Computed values

compound; space group; functional; formation enthalpy [eV/atom]
PtTi₈As₄Te₈; R-3m; DFT-r2SCAN; -0.85